r2SCAN+U gives CaMo$_2$O$_9$P$_2$ (space group Pnma) an elastic stiffness C11 of 230 GPa, an elastic stiffness C12 of 81.4 GPa, an elastic stiffness C13 of 55.4 GPa, an elastic stiffness C22 of 293 GPa, an elastic stiffness C23 of 37.3 GPa and an elastic stiffness C33 of 107 GPa. r2SCAN+rVV10 gives C8H12Cu2O8P2 (space group P21/c) an elastic stiffness C46 of 0.4 GPa.